Relaxed structures from a DFT study of interstitial H near the interface of amorphous HfO2 on amorphous In2O3

They can include metastable forms and reference structures, such as a clean host or a free molecule. Learned potentials proposed many of the starting structures, and made any amorphous part.

A periodic cell (HHf40In52O158, net moment 1 μB), relaxed in r2SCAN:
251
Lattice="11 0 0 0 11 0 0 0 26.2338" pbc="T T T"
Hf 7.703 8.146 0.224
O 5.843 9.482 0.222
Hf 5.519 5.525 0.313
O 9.516 7.146 0.258
O 10.991 4.575 0.383
O 1.06 0.838 0.546
O 3.84 6.501 0.517
In 9.835 0.24 0.631
O 7.735 0.854 0.721
In 1.775 5.72 0.655
O 2.714 3.694 0.978
O 2.798 9.697 1.104
In 5.73 0.356 1.374
In 0.757 2.915 1.397
In 4.328 8.321 1.453
O 3.78 1.287 1.578
O 6.438 7.219 1.621
O 8.658 9.331 1.665
O 9.89 2.001 1.875
In 10.711 8.353 1.917
In 7.924 2.91 2.032
O 5.561 4.633 2.077
O 1.51 7.303 2.102
In 2.122 0.168 2.45
O 6.104 2.037 2.606
In 4.188 3.086 2.687
O 1.011 4.79 2.864
O 8.258 4.812 2.897
O 0.181 10.222 3.045
O 5.6 10.166 3.185
O 1.359 1.976 3.267
In 7.475 9.215 3.343
In 6.489 5.954 3.437
O 4.251 7.503 3.414
In 10.133 5.352 3.59
In 2.353 6.471 3.808
O 10.052 7.479 3.756
In 10.266 1.458 3.91
O 8.234 2.078 4.083
O 3.499 4.522 4.161
O 7.166 7.59 4.482
O 2.663 10.579 4.487
In 6.332 0.986 4.558
O 4.352 2.007 4.633
In 1.578 3.622 4.639
O 10.436 3.451 4.755
In 4.216 9.06 4.858
O 7.893 10.497 4.911
In 0.77 9.608 5.023
O 2.224 8.076 5.294
O 6.415 5.008 5.395
In 8.293 3.59 5.57
O 9.213 5.503 5.639
O 1.292 5.603 5.556
In 8.957 7.536 5.648
O 10.698 0.495 5.684
In 4.79 3.722 5.81
In 3.198 0.877 6.128
O 6.685 2.387 6.238
O 5.083 10.681 6.153
O 1.837 2.573 6.424
O 10.354 8.92 6.473
O 4.602 7.905 6.641
In 8.975 10.57 6.66
In 10.768 4.961 6.963
In 2.628 6.754 6.999
In 6.017 6.338 7.132
O 4.173 5.195 7.24
O 7.566 7.905 7.167
O 9.646 3.14 7.44
In 0.326 1.609 7.518
O 4.208 2.333 7.464
O 1.873 10.911 7.614
In 6.001 1.375 7.902
In 5.708 9.335 7.864
O 1.549 5.033 8.136
O 7.396 10.763 8.091
O 10.053 6.455 8.267
O 10.112 0.137 8.393
In 2.964 3.626 8.519
O 7.29 5.149 8.592
O 1.682 7.722 8.578
In 0.382 9.322 8.555
O 4.704 10.952 9.035
In 8.256 7.191 9.067
O 5.95 7.652 9.104
O 1.499 2.187 9.36
In 8.72 3.535 9.353
In 2.661 0.368 9.606
O 6.634 2.378 9.635
In 0.663 6.111 9.671
O 9.569 8.869 9.676
In 8.626 10.825 9.982
O 10.425 4.435 10.09
O 4.044 4.169 10.178
In 6.038 4.473 10.162
O 1.328 10.018 10.452
O 9.35 1.831 10.642
In 5.578 0.828 10.886
O 6.675 10.011 10.89
In 0.371 2.89 11.083
In 5.669 8.022 11.147
O 7.92 7.328 11.177
O 3.572 7.448 11.225
O 7.819 4.269 11.332
O 3.595 1.132 11.366
O 0.472 7.165 11.442
O 1.682 4.717 11.57
O 5.726 5.912 11.703
In 9.696 8.287 11.781
In 2.008 8.623 11.83
In 3.658 5.423 11.905
O 9.054 10.304 12.048
In 8.292 2.584 12.431
O 6.731 1.201 12.534
O 0.963 1.589 12.748
In 7.644 5.896 12.722
O 10.241 3.675 12.908
In 0.187 5.523 12.89
In 3.054 2.257 13.047
O 4.484 3.719 13.134
O 5.835 8.655 13.2
In 7.204 10.246 13.186
In 10.528 0.013 13.286
O 0.204 9.05 13.3
O 9.495 6.805 13.392
O 3.121 9.089 13.542
O 9.285 1.556 14.026
O 3.924 6.129 14.091
O 7.24 3.47 14.203
O 1.653 3.884 14.206
O 3.657 1.02 14.619
Hf 0.13 2.663 14.594
O 6.677 6.012 14.569
Hf 4.528 8.115 14.7
O 8.719 9.268 14.664
Hf 5.45 4.267 14.814
O 0.746 6.359 14.77
In 2.242 10.431 14.823
Hf 10.426 8.022 15.096
O 6.9 0.341 15.152
O 0.517 0.566 15.159
Hf 2.483 5.481 15.352
Hf 7.966 2.183 15.627
O 9.699 3.631 15.669
O 1.206 8.798 15.702
O 3.607 3.847 15.922
O 6.175 8.426 15.853
O 3.869 9.75 16.071
Hf 4.96 0.599 16.168
O 9.204 6.518 16.245
O 5.919 2.588 16.268
O 3.353 7.158 16.319
Hf 7.135 6.827 16.442
Hf 8.084 10.044 16.468
O 9.159 0.799 16.592
O 0.921 2.512 16.617
O 5.711 5.334 16.719
O 10.043 9.314 16.867
Hf 9.391 4.75 17.284
Hf 0.115 0.779 17.377
Hf 2.263 8.502 17.367
O 8.065 3.214 17.491
O 2.054 5.183 17.457
O 6.257 10.708 17.483
O 3.693 1.168 17.63
Hf 2.647 3 17.653
H 2.901 5.584 17.744
O 7.834 8.354 17.766
O 1.535 10.411 17.838
Hf 6.276 3.976 18.023
O 0.668 7.468 18.178
O 7.66 5.609 18.254
O 4.421 3.472 18.558
O 10.725 4.498 18.694
Hf 9.904 8.618 18.796
O 8.503 10.365 18.801
O 1.523 1.64 18.946
O 10.104 1.566 19.015
Hf 6.585 9.654 19.117
O 3.158 9.017 19.19
Hf 2.933 0.105 19.388
O 5.838 7.821 19.367
Hf 1.178 5.864 19.495
O 2.144 3.877 19.622
O 3.149 6.281 19.58
O 9.09 7.169 19.897
O 4.963 10.663 19.925
Hf 0.268 2.922 20.113
O 6.149 4.46 20.094
Hf 7.155 6.394 20.223
O 10.521 9.876 20.236
Hf 8.955 0.593 20.408
Hf 4.102 3.645 20.537
Hf 4.044 7.678 20.536
O 7.21 1.781 20.567
O 0.533 7.401 20.73
O 3.688 1.677 20.756
O 7.209 10.224 21.037
O 0.274 4.892 21.18
O 1.947 10.732 21.201
O 9.599 2.477 21.312
O 8.441 5.118 21.288
Hf 5.644 0.746 21.539
O 5.494 6.65 21.518
Hf 7.453 3.47 21.819
Hf 0.853 9.104 21.762
Hf 9.883 6.528 21.876
O 1.106 2.457 21.966
O 3.2 4.712 21.965
O 7.817 7.581 21.977
O 5.379 2.825 22.144
O 2.796 8.046 22.067
O 9.336 0.108 22.346
O 10.014 8.523 22.655
O 4.258 10.913 22.718
Hf 2.488 1.058 22.819
Hf 8.05 9.553 22.88
Hf 1.323 4.428 23.038
O 6.469 4.766 23.18
O 0.613 6.417 23.243
Hf 10.234 1.768 23.269
Hf 6.532 6.782 23.398
O 6.788 0.298 23.48
O 8.215 2.732 23.48
Hf 4.447 4.398 23.614
O 6.16 8.814 23.607
O 0.82 0.568 23.782
O 2.987 2.82 23.804
O 1.164 9.011 23.836
O 9.155 6.277 23.889
O 10.747 3.637 23.991
O 4.599 6.424 24.001
Hf 2.639 7.296 24.044
O 2.524 5.218 24.481
Hf 5.039 10.286 24.532
Hf 10.472 7.865 24.708
O 8.565 8.999 24.795
O 3.144 0.431 24.853
O 3.532 8.913 24.91
O 9.374 1.087 24.996
Hf 7.449 1.757 25.1
In 9.397 4.756 25.331
O 6.904 6.537 25.431
O 4.981 3.888 25.502
O 5.495 1.128 25.553
O 1.276 7.345 25.617
Hf 1.792 10.094 25.567
In 3.55 2.247 25.872
O 7.863 3.559 26.148
O 10.876 9.49 26.231

A periodic cell (HHf40In52O158, charge -1), relaxed in r2SCAN:
251
Lattice="11 0 0 0 11 0 0 0 26.2338" pbc="T T T"
O 9.534 7.113 0.222
Hf 7.711 8.135 0.201
O 5.902 9.46 0.166
Hf 5.587 5.491 0.336
O 0.021 4.569 0.383
In 1.842 5.691 0.549
O 3.92 6.485 0.535
O 1.051 0.82 0.58
In 9.848 0.225 0.687
O 7.736 0.85 0.757
O 2.719 3.673 0.989
O 2.821 9.65 1.105
In 5.727 0.316 1.379
In 0.749 2.911 1.428
In 4.4 8.314 1.521
O 3.78 1.264 1.594
O 6.476 7.173 1.605
O 8.665 9.306 1.643
O 9.864 2.012 1.941
In 10.73 8.289 1.879
O 1.518 7.206 2.049
In 7.888 2.927 2.084
O 5.621 4.54 2.082
In 2.113 0.126 2.454
O 6.124 1.927 2.684
In 4.217 3.033 2.705
O 0.976 4.707 2.902
O 8.229 4.837 2.918
O 5.45 9.897 2.99
O 0.196 10.141 2.999
O 1.325 1.924 3.293
In 7.432 9.22 3.291
O 4.307 7.334 3.448
In 6.399 5.956 3.47
In 10.112 5.324 3.594
O 10.071 7.448 3.737
In 2.361 6.396 3.753
In 10.234 1.515 3.981
O 3.522 4.469 4.146
O 8.22 2.176 4.189
O 7.126 7.611 4.46
O 2.648 10.549 4.493
In 1.621 3.561 4.634
In 6.354 1.029 4.676
O 4.361 1.981 4.677
In 4.206 8.998 4.829
O 10.468 3.476 4.901
O 7.862 10.514 4.856
In 0.741 9.555 4.984
O 2.222 8.037 5.212
O 6.394 5.003 5.434
O 1.357 5.571 5.536
In 8.903 7.553 5.582
O 10.659 0.455 5.694
In 8.234 3.647 5.694
O 9.209 5.533 5.664
In 4.772 3.692 5.858
In 3.2 0.826 6.148
O 5.083 10.622 6.103
O 6.665 2.397 6.363
O 1.834 2.529 6.433
O 10.324 8.876 6.469
O 4.57 7.879 6.66
In 8.931 10.531 6.661
In 10.823 4.873 6.836
In 2.637 6.727 6.927
O 4.127 5.166 7.234
In 5.973 6.313 7.194
O 7.55 7.895 7.158
In 0.299 1.595 7.531
O 4.182 2.286 7.519
O 9.684 3.166 7.554
O 1.858 10.892 7.63
In 5.671 9.338 7.863
In 5.998 1.401 8.055
O 1.499 4.984 8.133
O 7.377 10.752 8.122
O 10.085 0.111 8.403
O 1.567 7.693 8.424
O 9.824 6.006 8.464
In 0.405 9.388 8.524
In 2.948 3.61 8.561
O 7.207 5.124 8.625
In 8.18 7.237 9.075
O 5.946 7.66 9.128
O 4.684 10.892 9.068
O 1.476 2.15 9.371
In 9.013 4.009 9.405
In 2.672 0.352 9.621
In 0.626 6.186 9.56
O 9.615 8.791 9.652
O 6.444 2.276 9.864
In 8.621 10.834 10.013
O 4.049 4.352 10.114
In 6.07 4.355 10.235
O 1.376 9.936 10.427
O 10.704 4.536 10.532
O 9.388 1.857 10.617
In 5.494 0.737 11.024
O 6.655 9.958 10.951
In 0.382 2.648 11.159
O 7.946 7.279 11.207
In 5.721 7.957 11.199
O 7.938 4.277 11.3
O 3.621 7.396 11.303
O 3.516 1.13 11.417
O 0.617 7.046 11.434
In 9.77 8.203 11.731
O 5.792 5.835 11.8
O 1.964 4.175 11.949
In 2.048 8.595 11.863
In 3.708 5.382 11.958
O 9.061 10.211 12.063
In 8.313 2.529 12.391
O 6.766 1.137 12.584
In 0.244 5.32 12.722
In 7.699 5.821 12.793
O 0.919 1.423 12.863
O 10.257 3.538 12.998
In 2.94 2.373 13.053
O 4.582 3.637 13.129
O 0.237 8.964 13.238
In 7.23 10.205 13.24
O 9.563 6.722 13.348
O 5.897 8.58 13.27
In 10.441 10.881 13.445
O 3.148 9.082 13.572
O 9.225 1.484 14.055
O 7.251 3.504 14.118
O 4.022 6.054 14.201
O 1.634 3.755 14.465
O 0.873 6.338 14.509
O 3.639 1.055 14.62
Hf 0.103 2.545 14.694
O 6.815 5.947 14.722
Hf 4.539 8.081 14.72
Hf 5.412 4.291 14.76
O 8.863 9.254 14.805
In 2.246 10.447 14.824
Hf 10.527 7.845 14.973
O 6.919 0.343 15.192
O 0.479 0.452 15.243
Hf 2.41 5.432 15.486
Hf 7.931 2.237 15.59
O 9.673 3.619 15.681
O 1.2 8.719 15.707
O 6.129 8.399 15.918
O 3.684 3.906 15.982
O 3.854 9.737 16.077
Hf 4.931 0.623 16.171
O 5.912 2.677 16.227
O 9.364 6.543 16.262
O 3.437 7.087 16.426
Hf 7.263 6.936 16.475
O 9.144 0.949 16.636
Hf 8.182 10.174 16.563
O 0.874 2.389 16.695
O 5.54 5.63 16.904
H 4.652 6.114 16.913
O 10.188 9.7 17.149
Hf 9.419 4.726 17.292
O 1.705 5.038 17.336
Hf 2.322 8.52 17.374
Hf 0.084 0.665 17.488
O 8.004 3.266 17.496
O 6.249 10.709 17.481
O 3.702 1.194 17.627
Hf 2.56 3.081 17.647
O 8.001 8.417 17.731
O 1.664 10.411 17.854
Hf 6.231 4.031 18.026
O 0.708 7.491 18.133
O 7.659 5.65 18.175
O 4.414 3.451 18.56
O 10.608 4.451 18.809
Hf 10.02 8.62 18.857
O 8.423 10.45 18.874
O 1.522 1.625 19.017
O 10.092 1.558 19.09
Hf 6.567 9.698 19.139
O 3.239 9.014 19.195
O 5.89 7.825 19.338
Hf 2.964 0.138 19.386
Hf 1.223 5.814 19.356
O 3.174 6.242 19.548
O 2.138 3.878 19.608
O 9.069 7.184 19.894
O 4.99 10.739 19.927
O 6.177 4.456 20.054
Hf 0.257 2.915 20.151
Hf 7.18 6.405 20.218
O 10.541 9.925 20.26
Hf 8.934 0.62 20.464
Hf 4.104 3.652 20.533
Hf 4.056 7.638 20.5
O 7.215 1.807 20.617
O 0.509 7.432 20.615
O 3.687 1.705 20.795
O 7.175 10.238 21.09
O 0.323 4.914 21.178
O 1.975 10.724 21.216
O 8.459 5.12 21.278
O 9.593 2.502 21.376
O 5.516 6.629 21.486
Hf 5.646 0.775 21.575
Hf 0.884 9.088 21.739
Hf 9.921 6.523 21.835
Hf 7.487 3.481 21.857
O 1.113 2.466 21.998
O 3.21 4.713 21.971
O 7.82 7.58 21.979
O 2.807 8.033 22.018
O 5.392 2.861 22.151
O 9.334 0.12 22.398
O 10.033 8.52 22.623
O 4.267 10.926 22.737
Hf 2.485 1.052 22.836
Hf 8.057 9.552 22.884
Hf 1.332 4.437 23.026
O 6.488 4.779 23.191
O 0.673 6.459 23.192
Hf 10.241 1.782 23.323
Hf 6.519 6.796 23.382
O 6.796 0.31 23.527
O 8.216 2.746 23.531
Hf 4.465 4.391 23.615
O 6.163 8.82 23.596
O 0.823 0.59 23.819
O 3.013 2.814 23.812
O 1.186 9.033 23.804
O 9.226 6.271 23.866
O 4.588 6.43 23.944
O 10.757 3.667 23.999
Hf 2.652 7.305 23.999
O 2.524 5.224 24.501
Hf 5.053 10.285 24.547
Hf 10.491 7.87 24.673
O 8.588 8.984 24.78
O 3.146 0.419 24.878
O 3.545 8.908 24.878
O 9.389 1.117 25.058
Hf 7.456 1.762 25.146
In 9.403 4.79 25.365
O 6.924 6.522 25.401
O 4.99 3.889 25.501
O 5.494 1.133 25.589
O 1.305 7.373 25.587
Hf 1.808 10.057 25.58
In 3.553 2.239 25.883
O 7.851 3.587 26.188
O 10.881 9.477 26.215

A periodic cell (HHf40In52O158, charge -1), relaxed in r2SCAN:
251
Lattice="11 0 0 0 11 0 0 0 26.2338" pbc="T T T"
O 9.526 7.123 0.245
Hf 7.699 8.138 0.214
O 5.892 9.464 0.173
Hf 5.556 5.503 0.331
O 0.008 4.568 0.386
O 3.892 6.495 0.548
O 1.044 0.823 0.576
In 1.821 5.695 0.585
In 9.835 0.229 0.682
O 7.729 0.844 0.747
O 2.71 3.675 0.992
O 2.815 9.657 1.115
In 5.722 0.322 1.378
In 0.742 2.908 1.423
In 4.393 8.322 1.529
O 3.776 1.268 1.596
O 6.452 7.184 1.609
O 8.656 9.313 1.652
O 9.855 2.013 1.934
In 10.719 8.304 1.893
In 7.884 2.939 2.077
O 5.613 4.55 2.075
O 1.51 7.229 2.067
In 2.109 0.136 2.458
O 6.122 1.938 2.673
In 4.213 3.043 2.701
O 0.979 4.723 2.89
O 8.229 4.855 2.893
O 5.444 9.912 2.997
O 0.19 10.155 3.007
O 1.318 1.934 3.29
In 7.424 9.234 3.3
In 6.402 5.964 3.462
O 4.302 7.347 3.455
In 10.11 5.329 3.586
O 10.069 7.452 3.741
In 2.36 6.414 3.762
In 10.226 1.52 3.977
O 3.52 4.48 4.144
O 8.217 2.197 4.181
O 7.126 7.618 4.458
O 2.649 10.563 4.492
In 1.619 3.572 4.627
In 6.355 1.044 4.667
O 4.362 1.993 4.669
In 4.206 9.013 4.831
O 10.468 3.487 4.888
O 7.869 10.536 4.851
In 0.745 9.572 4.991
O 2.223 8.053 5.222
O 6.397 5.012 5.424
O 1.358 5.582 5.533
In 8.908 7.562 5.577
O 10.66 0.469 5.692
In 8.237 3.657 5.699
O 9.208 5.541 5.66
In 4.773 3.705 5.85
In 3.202 0.839 6.144
O 5.088 10.638 6.101
O 6.666 2.409 6.354
O 1.836 2.545 6.43
O 10.327 8.887 6.468
O 4.575 7.892 6.656
In 8.935 10.539 6.66
In 10.824 4.89 6.834
In 2.644 6.737 6.929
O 7.558 7.911 7.149
O 4.136 5.179 7.231
In 5.982 6.328 7.179
In 0.303 1.605 7.527
O 4.187 2.295 7.506
O 9.69 3.177 7.546
O 1.863 10.902 7.624
In 5.676 9.352 7.858
In 6 1.405 8.039
O 1.506 4.994 8.125
O 7.383 10.762 8.115
O 10.089 0.125 8.399
O 1.573 7.702 8.421
In 2.944 3.61 8.545
O 9.835 6.017 8.465
In 0.413 9.399 8.519
O 7.226 5.136 8.6
In 8.19 7.251 9.064
O 5.954 7.678 9.117
O 4.687 10.906 9.063
O 1.48 2.153 9.367
In 9.027 4.003 9.406
In 2.678 0.359 9.621
In 0.639 6.19 9.559
O 9.624 8.81 9.637
O 6.472 2.283 9.839
In 8.627 10.857 10.008
O 4.061 4.31 10.101
In 6.083 4.361 10.194
O 1.384 9.941 10.421
O 10.716 4.536 10.529
O 9.397 1.879 10.613
O 6.664 9.991 10.936
In 5.504 0.771 11.015
In 0.399 2.647 11.165
O 7.957 7.327 11.189
In 5.707 7.986 11.184
O 7.942 4.283 11.292
O 3.618 7.395 11.278
O 3.525 1.139 11.418
O 0.629 7.052 11.427
O 5.801 5.858 11.72
In 9.793 8.23 11.71
O 1.972 4.189 11.934
In 3.738 5.37 11.927
In 2.06 8.602 11.859
O 9.072 10.235 12.058
In 8.329 2.547 12.402
O 6.772 1.169 12.582
In 0.254 5.324 12.707
In 7.702 5.862 12.729
O 0.928 1.423 12.875
O 10.261 3.545 12.997
In 2.97 2.384 13.062
O 4.59 3.67 13.15
O 5.872 8.623 13.247
O 0.242 8.961 13.223
In 7.226 10.22 13.208
O 9.587 6.724 13.313
In 10.436 10.867 13.481
O 3.136 9.073 13.58
O 9.236 1.487 14.062
O 4.03 6.068 14.146
O 7.285 3.505 14.161
O 1.64 3.764 14.435
O 0.869 6.301 14.55
O 3.644 1.052 14.626
O 6.801 6.023 14.597
Hf 0.11 2.562 14.688
Hf 4.544 8.098 14.745
Hf 5.493 4.291 14.806
O 8.898 9.263 14.785
In 2.25 10.449 14.829
Hf 10.503 7.813 14.948
O 6.922 0.3 15.178
O 0.492 0.483 15.264
Hf 2.522 5.432 15.352
Hf 7.949 2.206 15.612
O 9.682 3.613 15.695
O 1.125 8.75 15.698
O 6.164 8.396 15.913
O 3.666 3.846 15.959
Hf 4.968 0.604 16.15
O 3.875 9.747 16.064
O 5.93 2.597 16.239
O 9.313 6.506 16.233
O 3.324 7.158 16.31
Hf 7.201 6.846 16.449
Hf 8.172 10.114 16.55
O 9.133 0.904 16.641
O 0.889 2.444 16.707
O 5.738 5.385 16.72
O 10.182 9.694 17.166
Hf 9.399 4.725 17.304
O 2.031 5.162 17.445
Hf 2.241 8.5 17.355
Hf 0.081 0.662 17.466
O 8.036 3.233 17.509
O 6.261 10.695 17.49
O 3.734 1.177 17.645
Hf 2.633 2.959 17.647
H 2.878 5.555 17.742
O 7.981 8.376 17.739
O 1.678 10.425 17.802
Hf 6.259 4.01 18.018
O 0.662 7.461 18.183
O 7.689 5.633 18.254
O 4.413 3.487 18.564
O 10.717 4.485 18.725
Hf 9.956 8.631 18.866
O 8.434 10.406 18.89
O 1.53 1.588 19.013
O 10.095 1.555 19.076
Hf 6.568 9.663 19.136
O 3.175 8.979 19.184
O 5.871 7.802 19.339
Hf 2.957 0.089 19.39
Hf 1.176 5.845 19.5
O 2.134 3.856 19.618
O 3.153 6.24 19.585
O 9.079 7.172 19.937
O 4.965 10.656 19.947
Hf 0.274 2.901 20.132
O 6.158 4.463 20.093
Hf 7.17 6.389 20.23
O 10.541 9.912 20.274
Hf 8.927 0.619 20.46
Hf 4.099 3.647 20.537
Hf 4.051 7.655 20.514
O 7.199 1.794 20.608
O 0.519 7.416 20.705
O 3.711 1.681 20.762
O 7.169 10.227 21.089
O 0.286 4.896 21.194
O 1.978 10.717 21.219
O 8.447 5.114 21.309
O 9.595 2.494 21.356
O 5.501 6.649 21.509
Hf 5.634 0.752 21.566
Hf 0.873 9.101 21.771
Hf 7.456 3.477 21.851
Hf 9.886 6.529 21.884
O 1.111 2.458 21.986
O 3.195 4.707 21.979
O 7.816 7.579 22.002
O 2.805 8.035 22.043
O 5.373 2.841 22.169
O 9.319 0.117 22.39
O 10.021 8.525 22.657
O 4.257 10.924 22.742
Hf 2.478 1.05 22.839
Hf 8.043 9.552 22.896
Hf 1.324 4.426 23.05
O 6.469 4.773 23.194
O 0.647 6.434 23.228
Hf 10.227 1.776 23.308
Hf 6.51 6.791 23.396
O 6.785 0.302 23.525
O 8.205 2.734 23.517
Hf 4.451 4.385 23.621
O 6.151 8.816 23.606
O 0.81 0.572 23.793
O 2.986 2.814 23.82
O 1.18 9.021 23.827
O 9.197 6.273 23.896
O 10.745 3.65 24.006
O 4.582 6.42 23.977
Hf 2.643 7.297 24.023
O 2.516 5.216 24.512
Hf 5.042 10.282 24.552
Hf 10.48 7.871 24.703
O 8.573 8.988 24.797
O 3.131 0.419 24.879
O 3.538 8.905 24.894
O 9.381 1.107 25.045
Hf 7.447 1.754 25.136
In 9.392 4.776 25.369
O 6.914 6.52 25.417
O 4.978 3.885 25.507
O 5.483 1.131 25.584
O 1.296 7.368 25.609
Hf 1.803 10.056 25.595
In 3.543 2.238 25.887
O 7.847 3.572 26.179
O 10.873 9.481 26.223

A periodic cell (HHf40In52O158, charge +1), relaxed in HSE06:
251
Lattice="11 0 0 0 11 0 0 0 26.2338" pbc="T T T"
O 10.883 9.51 0.045
Hf 5.553 5.537 0.348
O 9.517 7.173 0.295
Hf 7.714 8.149 0.251
O 5.816 9.483 0.283
O 0.001 4.552 0.42
O 3.857 6.489 0.535
In 9.839 0.25 0.635
O 1.067 0.855 0.583
In 1.785 5.695 0.624
O 7.75 0.866 0.741
O 2.725 3.688 1
O 2.77 9.706 1.134
In 5.747 0.366 1.4
In 0.777 2.906 1.431
In 4.285 8.326 1.41
O 3.797 1.296 1.609
O 6.492 7.175 1.65
O 8.658 9.331 1.708
O 9.924 1.968 1.917
In 10.717 8.335 1.932
In 7.966 2.862 2.041
O 5.58 4.638 2.116
O 1.482 7.233 2.106
In 2.133 0.167 2.475
O 6.135 2.042 2.633
In 4.219 3.088 2.699
O 1.023 4.741 2.91
O 8.304 4.718 3.006
O 0.228 10.166 3.089
O 5.654 10.21 3.23
O 1.371 1.953 3.305
In 6.584 5.915 3.441
O 4.2 7.58 3.377
In 7.478 9.198 3.364
In 10.18 5.323 3.631
In 2.366 6.455 3.803
O 10.058 7.426 3.766
In 10.304 1.445 3.943
O 8.277 2.019 4.101
O 3.507 4.515 4.171
O 7.204 7.563 4.49
O 2.68 10.559 4.514
In 6.36 0.962 4.553
O 4.364 2.013 4.637
In 1.608 3.6 4.665
O 10.467 3.422 4.805
In 4.221 9.057 4.859
O 7.918 10.453 4.932
In 0.804 9.574 5.042
O 2.235 8.037 5.318
O 6.429 5.006 5.404
In 8.313 3.569 5.529
O 1.309 5.57 5.579
O 10.729 0.452 5.697
O 9.242 5.463 5.687
In 8.977 7.49 5.651
In 4.818 3.717 5.797
In 3.228 0.867 6.118
O 5.108 10.689 6.136
O 6.7 2.39 6.204
O 1.842 2.531 6.449
O 10.374 8.869 6.468
O 4.652 7.911 6.599
In 9.024 10.532 6.646
In 10.79 4.879 6.991
In 2.631 6.706 7
In 6.013 6.321 7.133
O 4.181 5.186 7.214
O 7.606 7.816 7.214
O 4.241 2.322 7.435
O 9.666 3.054 7.441
In 0.355 1.529 7.539
O 1.909 10.861 7.593
In 6.022 1.322 7.823
In 5.764 9.307 7.848
O 7.434 10.739 8.002
O 1.569 4.974 8.147
O 10.152 6.418 8.271
O 10.165 0.031 8.399
In 2.95 3.546 8.482
O 7.302 5.1 8.579
O 1.746 7.641 8.626
In 0.403 9.204 8.582
O 4.733 10.911 8.945
In 8.353 7.066 9.04
O 5.808 7.587 9.045
In 8.712 3.401 9.336
O 1.537 2.098 9.376
In 2.7 0.268 9.557
O 6.657 2.308 9.562
In 0.692 6.003 9.724
O 9.618 8.784 9.712
O 10.421 4.32 9.988
In 8.685 10.73 9.98
O 4.052 4.086 10.122
In 6.044 4.391 10.108
O 1.411 9.908 10.435
O 9.357 1.732 10.637
O 6.785 9.932 10.622
In 5.68 0.684 10.79
In 0.378 2.867 11.079
O 7.935 7.186 11.1
In 5.827 7.932 11.052
O 3.702 0.9 11.298
O 7.8 4.152 11.29
O 1.633 4.713 11.491
O 0.463 7.116 11.466
O 5.708 5.811 11.637
O 3.667 7.394 11.849
In 9.655 8.205 11.82
In 3.64 5.208 11.895
In 1.94 8.578 11.913
O 9.047 10.234 12.106
In 8.293 2.507 12.42
O 6.753 1.093 12.479
O 1.042 1.588 12.724
In 7.63 5.748 12.703
O 10.231 3.62 12.847
In 3.167 1.953 12.96
In 0.194 5.477 12.972
O 5.901 8.699 12.99
O 4.45 3.505 13.065
O 0.139 9.009 13.327
In 7.248 10.248 13.335
In 10.57 10.997 13.294
O 9.426 6.705 13.35
O 3.061 9.156 13.598
O 9.288 1.532 14.025
O 3.833 5.78 14.042
Hf 4.414 7.741 14.053
O 7.218 3.539 14.177
O 1.47 4.054 14.252
O 6.449 6.143 14.399
Hf 0.129 2.662 14.602
O 3.741 0.944 14.652
Hf 5.309 4.258 14.771
O 0.688 6.475 14.785
O 8.614 9.219 14.774
In 2.311 10.438 14.993
O 0.564 0.579 15.122
O 6.947 0.378 15.203
Hf 10.394 8.036 15.173
Hf 2.345 5.505 15.527
Hf 7.961 2.248 15.616
O 5.683 8.36 15.574
O 9.682 3.639 15.666
O 1.125 8.925 15.797
O 3.555 3.846 15.924
O 3.259 7.291 16.004
O 9.063 6.508 16.164
H 5.113 8.872 16.189
Hf 4.946 0.713 16.318
O 5.902 2.651 16.252
Hf 7.038 6.892 16.321
O 3.793 9.931 16.496
O 9.234 0.882 16.625
O 0.934 2.513 16.598
O 5.691 5.369 16.612
Hf 8.16 10.151 16.579
O 9.909 9.093 16.987
Hf 9.348 4.796 17.274
Hf 2.359 8.558 17.341
O 1.801 5.12 17.415
Hf 0.144 0.886 17.464
O 8.023 3.282 17.474
O 7.301 8.491 17.49
O 6.344 10.923 17.558
O 3.645 1.289 17.707
Hf 2.588 3.169 17.686
Hf 6.239 4.068 17.989
O 1.377 10.376 18.017
O 0.767 7.476 18.136
O 7.585 5.715 18.183
O 4.406 3.568 18.561
O 10.605 4.518 18.754
O 8.556 10.249 18.845
O 1.482 1.718 18.972
Hf 10.209 8.662 18.99
O 10.066 1.603 19.062
Hf 6.57 9.708 19.13
O 3.162 9.045 19.227
Hf 2.914 0.16 19.404
Hf 1.244 5.855 19.368
O 5.822 7.903 19.474
O 3.176 6.297 19.62
O 2.131 3.922 19.658
O 9 7.348 19.822
O 4.96 10.739 19.924
Hf 0.222 2.99 20.146
O 6.175 4.505 20.075
Hf 7.144 6.453 20.227
O 10.561 10.034 20.399
Hf 8.954 0.594 20.453
Hf 4.115 3.709 20.539
O 7.225 1.82 20.617
O 0.438 7.551 20.605
Hf 4.024 7.71 20.566
O 3.687 1.737 20.78
O 7.205 10.27 21.058
O 0.289 4.978 21.165
O 1.992 10.768 21.247
O 8.459 5.185 21.264
O 9.597 2.505 21.355
Hf 5.638 0.807 21.536
O 5.487 6.657 21.536
Hf 7.469 3.528 21.832
Hf 0.885 9.155 21.836
Hf 9.895 6.592 21.868
O 1.106 2.519 21.99
O 3.212 4.737 21.991
O 7.826 7.599 22.02
O 5.394 2.89 22.135
O 2.767 8.091 22.093
O 9.288 0.168 22.411
O 10.017 8.562 22.689
Hf 2.502 1.119 22.828
O 4.28 10.982 22.754
Hf 8.04 9.59 22.916
Hf 1.328 4.491 23.006
O 6.479 4.81 23.2
O 0.677 6.511 23.161
Hf 10.245 1.813 23.291
Hf 6.481 6.828 23.399
O 6.793 0.329 23.541
O 8.216 2.785 23.511
Hf 4.451 4.426 23.631
O 6.15 8.86 23.625
O 0.832 0.603 23.779
O 3.034 2.846 23.831
O 9.265 6.282 23.921
O 1.156 9.047 23.899
O 10.771 3.685 23.992
O 4.568 6.458 24.001
Hf 2.619 7.324 24.065
O 2.506 5.243 24.489
Hf 5.033 10.329 24.553
Hf 10.466 7.892 24.732
O 8.564 9.018 24.826
O 3.15 0.472 24.884
O 3.518 8.949 24.947
O 9.396 1.148 25.034
Hf 7.464 1.778 25.111
In 9.434 4.738 25.337
O 6.889 6.577 25.43
O 5.001 3.919 25.522
O 5.508 1.147 25.602
O 1.247 7.312 25.623
Hf 1.79 10.151 25.592
In 3.585 2.274 25.893
O 7.897 3.58 26.193
